First-principles data

At the r2SCAN meta-GGA level, ordered Hg0.4Zn0.6S (space group #44) shows a formation energy of -0.67 eV atom⁻¹.
At the DFT (PBEsol) level, Ba2HfS2Se2 (space group I4/mmm) shows a formation energy of -1.94 eV atom⁻¹.
According to MS1, ordered Ba0.5Sr0.5ZnO2 (space group #38) has a formation energy of -2.12 eV atom⁻¹.
At the r²SCAN+SOC level, TaWMo3 (space group I4mm) (remark: doubtful: it includes the strain energy of another functional's geometry) shows a formation energy of -0.12 eV atom⁻¹.
According to PBEsol+D3(BJ), Na2H4BO4Cl (space group #129) (remark: doubtful: it includes the strain energy of another functional's geometry) has a formation energy of -1.69 eV atom⁻¹.
According to DFT (PBEsol), Cs2AgAuCl5F (space group #42) has a formation energy of -1.25 eV atom⁻¹.
According to r2SCAN meta-GGA, Ta2MoSi2 (space group P4/mbm) has a formation energy of -0.52 eV atom⁻¹.
According to HSE06+D3(BJ), an atomically thin sheet of NbMo2S2Se4 (space group #8) (thickness 1 layer) (remark: doubtful: it includes the strain energy of another functional's geometry) has a formation energy of -0.74 eV atom⁻¹.